According to rev-vdW-DF2, a cyclo[CCCHCHCHCHCHCH] adsorbate on IrSi(011) with Si termination (axes b < a < c) (remark: this method missed its lab check) has a formation energy (reference species: CH4(g), H2(g)) of 9.63 eV.